DFT results

Q: What does r2SCAN+rVV10 give for the (100) facet of Mg(NO3)2·2H2O in P2_1/c (O-terminated, with H beneath)?
A: The E_surf is 0.25 J/m^2.